Calculated properties

Compound  Space group  Case  Functional  Remark  Result
PZT 50/50  No. 160  interstitial Ni, in the growth environment that most promotes this defect  r²SCAN with HSE06 band edges  further charges may be stable  formation energy in the +4 charge state with the Fermi level at the valence band maximum -4.51 eV; formation energy in the +3 charge state with the Fermi level at the valence band maximum -4.02 eV; formation energy in the +2 charge state with the Fermi level at the valence band maximum -2.89 eV; formation energy in the +1 charge state with the Fermi level at the valence band maximum -0.74 eV; formation energy in the 0 charge state with the Fermi level at the valence band maximum 2.41 eV
AgMoO2(PO4)  No. 14  Cl at the O position, site 4e, (x, y, z) = (0.04, 0.16, 0.76), μ limit with the lowest defect E_form  r²SCAN with HSE06 band edges  -  formation energy in the +1 charge state with the Fermi level at the valence band maximum -1.12 eV; formation energy in the 0 charge state with the Fermi level at the valence band maximum 0.80 eV; formation energy in the -1 charge state with the Fermi level at the valence band maximum 4.21 eV